Computed values

Crystal  System  Theory  Remark  Result
Nb incorporated at one Si lattice site in the surface plane of CoSi2(110) with mixed Co–Si termination  -  rev-vdW-DF2  this method missed its lab check on pure metals  substitution energy E_sub (Nb on the Si site, elemental solid reference states) 0.87 eV; energy of the impurity at this site relative to the same kind of site 3.8 Å deep (negative means more stable here) 0.42 eV
Si/Ti-terminated C54-TiSi2(131) with one Si atom 4.6 Å below the surface replaced by Zn  indices refer to a cell with a < b < c  RPBE on rescaled rev-vdW-DF2 geometries  the same calculation in rev-vdW-DF2 missed its lab check on pure metals  substitution energy E_sub (Zn on the Si site, elemental solid reference states) 1.09 eV
Sn in place of one Ti atom 0.8 Å below the Si/Ti-terminated TiSi(210) surface  axes b < c < a, Sn relaxes off the site  BEEF-vdW on rescaled rev-vdW-DF2 geometries  the same calculation in rev-vdW-DF2 missed its lab check on pure metals  energy change on replacing one titanium atom with tin (source: solid α-tin, sink: solid titanium) 2.24 eV; energy of the impurity at this site relative to the same kind of site 5.1 Å deep (negative means more stable here) -2.42 eV
Ti in place of one N atom 2.1 Å below the TiN(100) surface  Ti relaxes off the site  rev-vdW-DF2  this method missed its lab check on pure metals; metastable, as a structure with a displaced host atom lies over 1 eV lower  E_f(Ti_N) with μ_Ti from bulk Ti and μ_N = E(NH3, g) − 3/2 E(H2) 9.02 eV
antisite iridium on the aluminum sublattice of IrAl at 4.4 Å depth from the Al/Ir-terminated (110) surface  -  r²SCAN+rVV10 on rescaled rev-vdW-DF2 geometries  the same calculation in rev-vdW-DF2 missed its lab check on pure metals  substitution energy E_sub (Ir on the Al site, elemental solid reference states) 4.41 eV
Sc in place of one Ru atom in the top plane of the stepped Ru(10-15) surface  -  r²SCAN+rVV10 on rescaled rev-vdW-DF2 geometries  the same calculation in rev-vdW-DF2 missed its lab check on pure metals  substitution energy E_sub (Sc on the Ru site, elemental solid reference states) -2.26 eV; energy of the impurity at this site relative to the same kind of site 3.9 Å deep (negative means more stable here) -1.69 eV
Zr_Mo in the outermost atomic layer of Mo(111)  -  RPBE on rescaled rev-vdW-DF2 geometries  the same calculation in rev-vdW-DF2 missed its lab check on pure metals  substitution energy E_sub (Zr on the Mo site, elemental solid reference states) -0.93 eV; energy of the impurity at this site relative to the same kind of site 5.2 Å deep (negative means more stable here) -1.05 eV
Nb-doped Rh(111) (one substitutional dopant, site 2.2 Å below the surface)  -  rev-vdW-DF2  this method missed its lab check on pure metals  substitution energy E_sub (Nb on the Rh site, elemental solid reference states) -2.42 eV; energy of the impurity at this site relative to the same kind of site 4.3 Å deep (negative means more stable here) -0.55 eV
Al-terminated NiAl(100) with one Ni atom 4.3 Å below the surface replaced by Pd  -  r²SCAN+rVV10 on rescaled rev-vdW-DF2 geometries  the same calculation in rev-vdW-DF2 missed its lab check on pure metals; the clean slab may be magnetic  Pd_Ni defect formation energy (μ_Pd from solid Pd, μ_Ni from ferromagnetic bulk Ni) -0.18 eV
Mo substituting for one Si atom at a depth of 5.1 Å in Si/Ti-terminated Ti5Si3(0001)  -  rev-vdW-DF2  this method missed its lab check on pure metals  substitution energy E_sub (Mo on the Si site, elemental solid reference states) 2.88 eV
Pt_Ta in a-Ta75Si25  site-averaged  r2SCAN  not checked against measurements; a learned potential made the glass  substitutional energy with respect to bulk platinum and bulk tantalum -1.06 eV
Nb in place of one Si atom 3.3 Å below the Ni/Si-terminated NiSi(010) surface  axes b < a < c  rev-vdW-DF2  this method missed its lab check on pure metals  substitution energy E_sub (Nb on the Si site, elemental solid reference states) 1.43 eV; energy of the impurity at this site relative to the same kind of site 5.0 Å deep (negative means more stable here) -0.52 eV
Si-terminated NbSi2(10-12) with one Nb atom 4.1 Å below the surface replaced by Ir  -  r²SCAN+rVV10 on rescaled rev-vdW-DF2 geometries  the same calculation in rev-vdW-DF2 missed its lab check on pure metals  substitution energy E_sub (Ir on the Nb site, elemental solid reference states) 1.08 eV